Computed values

[PBEsol] hexagonal KBrF2 in P6_3/mmc: elastic constant C44 = -1.15 GPa
[SevenNet-0 (machine-learned potential)] hexagonal HfAuZn4 in P6/mmm: elastic constant C44 = 9.83 GPa, Poisson's ratio (Hill average) = 0.410, longitudinal speed of sound in a polycrystal = 3.738 km/s, transverse speed of sound in a polycrystal = 1.457 km/s, elastic Debye temperature = 194.1 K
[MACE-MPA-0 (machine-learned potential)] tetragonal MgCuGa in I4mm (remark: doubtful: it relaxed to a cell whose proportions differ from the given one's by over 8%): elastic constant C44 = 30.70 GPa, Poisson's ratio (Hill average) = 0.377, longitudinal speed of sound in a polycrystal = 3.826 km/s, transverse speed of sound in a polycrystal = 1.699 km/s, elastic Debye temperature = 226.1 K
[PET-OMAD-S (machine-learned potential)] tetragonal ordered Mg0.2Hg0.4Zn0.4Se in I-4m2: elastic constant C44 = 23.27 GPa, Poisson's ratio (Hill average) = 0.354, longitudinal speed of sound in a polycrystal = 3.527 km/s, transverse speed of sound in a polycrystal = 1.678 km/s, elastic Debye temperature = 190.8 K
[PBEsol] trigonal Sr2CoZnO2Se2 in P3m1 (remark: not the ground state): elastic constant C44 = 31.82 GPa, Poisson's ratio (Hill average) = 0.294, longitudinal speed of sound in a polycrystal = 4.406 km/s, transverse speed of sound in a polycrystal = 2.382 km/s, elastic Debye temperature = 293.4 K
[PBEsol] tetragonal AgIn2AsSe2 in I-4m2: elastic constant C44 = 22.42 GPa, Poisson's ratio (Hill average) = 0.356, longitudinal speed of sound in a polycrystal = 3.679 km/s, transverse speed of sound in a polycrystal = 1.739 km/s, elastic Debye temperature = 192.8 K
[MACE-MPA-0 (machine-learned potential)] trigonal CaCdO2 in P3_121: elastic constant C44 = 17.84 GPa, Poisson's ratio (Hill average) = 0.378, longitudinal speed of sound in a polycrystal = 4.976 km/s, transverse speed of sound in a polycrystal = 2.207 km/s, elastic Debye temperature = 288.8 K
[PET-OMAD-S (machine-learned potential)] trigonal BaGe2Te3 in P-3m1: elastic constant C44 = 41.83 GPa, Poisson's ratio (Hill average) = 0.255, longitudinal speed of sound in a polycrystal = 3.491 km/s, transverse speed of sound in a polycrystal = 2.003 km/s, elastic Debye temperature = 211.2 K
[PET-OMAD-S (machine-learned potential)] trigonal Ta2Nb2CN in P3m1: elastic constant C44 = 60.01 GPa, Poisson's ratio (Hill average) = 0.337, longitudinal speed of sound in a polycrystal = 5.352 km/s, transverse speed of sound in a polycrystal = 2.653 km/s, elastic Debye temperature = 372.6 K
[PET-OMAD-S (machine-learned potential)] trigonal CdSn2Se2Te in P3m1: elastic constant C44 = 18.78 GPa, Poisson's ratio (Hill average) = 0.406, longitudinal speed of sound in a polycrystal = 2.905 km/s, transverse speed of sound in a polycrystal = 1.157 km/s, elastic Debye temperature = 131.0 K
[MEAM (force field)] tetragonal Mn2Fe2Ni in I4mm: elastic constant C44 = 65.34 GPa, Poisson's ratio (Hill average) = 0.362, longitudinal speed of sound in a polycrystal = 5.315 km/s, transverse speed of sound in a polycrystal = 2.470 km/s, elastic Debye temperature = 362.6 K
[PET-MAD-S 1.6 (machine-learned potential)] tetragonal ordered Cd0.8Hg0.2S0.8Te0.2 in I-4m2: elastic constant C44 = 21.77 GPa, Poisson's ratio (Hill average) = 0.369, longitudinal speed of sound in a polycrystal = 3.655 km/s, transverse speed of sound in a polycrystal = 1.665 km/s, elastic Debye temperature = 185.6 K
[SevenNet-0 (machine-learned potential)] rhombohedral Mn5Al2 in R-3m: elastic constant C44 = 47.48 GPa, Poisson's ratio (Hill average) = 0.307, longitudinal speed of sound in a polycrystal = 5.426 km/s, transverse speed of sound in a polycrystal = 2.862 km/s, elastic Debye temperature = 417.6 K
[PET-OMat-S (machine-learned potential)] trigonal Mg3Sn3S4Se2 in P3m1: elastic constant C44 = 40.90 GPa, Poisson's ratio (Hill average) = 0.271, longitudinal speed of sound in a polycrystal = 4.761 km/s, transverse speed of sound in a polycrystal = 2.668 km/s, elastic Debye temperature = 314.3 K
[PET-MAD-S 1.6 (machine-learned potential)] MgLaAg2Ga2 in P-3m1: elastic constant C44 = 22.37 GPa, Poisson's ratio (Hill average) = 0.330, longitudinal speed of sound in a polycrystal = 3.934 km/s, transverse speed of sound in a polycrystal = 1.982 km/s, elastic Debye temperature = 239.8 K
[PET-OMat-S (machine-learned potential)] trigonal Mg3Zn3Se4Te2 in P3m1: elastic constant C44 = 15.15 GPa, Poisson's ratio (Hill average) = 0.319, longitudinal speed of sound in a polycrystal = 4.035 km/s, transverse speed of sound in a polycrystal = 2.081 km/s, elastic Debye temperature = 230.2 K
[MACE-MPA-0 (machine-learned potential)] LiCaP in P63/mmc: elastic constant C44 = 34.46 GPa, Poisson's ratio (Hill average) = 0.194, longitudinal speed of sound in a polycrystal = 6.448 km/s, transverse speed of sound in a polycrystal = 3.975 km/s, elastic Debye temperature = 486.6 K
[MACE-MPA-0 (machine-learned potential)] trigonal ordered Cd0.5Hg0.5S0.25Se0.75 in P3m1: elastic constant C44 = 11.37 GPa, Poisson's ratio (Hill average) = 0.354, longitudinal speed of sound in a polycrystal = 3.049 km/s, transverse speed of sound in a polycrystal = 1.449 km/s, elastic Debye temperature = 156.8 K
[rVV10] rhombohedral ordered In0.75Ga0.25Te0.5Se0.5 in R3m: elastic constant C44 = 9.38 GPa, Poisson's ratio (Hill average) = 0.286
[SevenNet-0 (machine-learned potential)] tetragonal ordered In0.2Ga0.4Al0.4As in I-4m2: elastic constant C44 = 29.26 GPa, Poisson's ratio (Hill average) = 0.302, Vickers hardness (empirical estimate) = 3.868 GPa, longitudinal speed of sound in a polycrystal = 4.442 km/s, transverse speed of sound in a polycrystal = 2.364 km/s, elastic Debye temperature = 269.9 K
[PBEsol] cubic Li3VSe4 in P-43m: elastic constant C44 = 1.68 GPa, Poisson's ratio (Hill average) = 0.323, longitudinal speed of sound in a polycrystal = 2.374 km/s, transverse speed of sound in a polycrystal = 1.215 km/s, elastic Debye temperature = 132.7 K
[SevenNet-l3i5 (machine-learned potential)] tetragonal SrRhFeB2 in I-4m2: elastic constant C44 = 22.40 GPa, Poisson's ratio (Hill average) = 0.301, longitudinal speed of sound in a polycrystal = 4.846 km/s, transverse speed of sound in a polycrystal = 2.583 km/s, elastic Debye temperature = 343.7 K
[PET-OMat-S (machine-learned potential)] tetragonal CaPdGa2Ge in I4mm: elastic constant C44 = 29.70 GPa, Poisson's ratio (Hill average) = 0.338, longitudinal speed of sound in a polycrystal = 4.148 km/s, transverse speed of sound in a polycrystal = 2.053 km/s, elastic Debye temperature = 253.4 K
[PET-OMAD-S (machine-learned potential)] tetragonal WMo2Cr in P4/mmm: elastic constant C44 = 77.57 GPa, Poisson's ratio (Hill average) = 0.340, longitudinal speed of sound in a polycrystal = 5.664 km/s, transverse speed of sound in a polycrystal = 2.788 km/s, elastic Debye temperature = 382.5 K